Calculated properties

With DFT (r2SCAN), we obtain for BaSrZn (P4/mmm) (on the lattice of BaCaZn) a D(E) averaged from about 0.2 eV below to about 0.2 eV above E$_F$ of 0.861 states/eV per atom, a direction-averaged Drude plasma frequency of 3.581 eV, a basal-plane Drude plasma energy ħω_p of 3.843 eV, a c-axis unscreened plasma energy of 2.990 eV, an orientation-averaged ρλ product of 18.22 10⁻¹⁶ Ω m² and a resistivity–mean free path product in the basal plane of 15.85 10⁻¹⁶ Ω m².

Calculations on Ag$_2$ScPd$_2$ intermetallic (C2/m, #12) with DFT (LDA) yield a D(E) averaged from about 0.2 eV below to about 0.2 eV above E$_F$ of 0.511 states/eV per atom.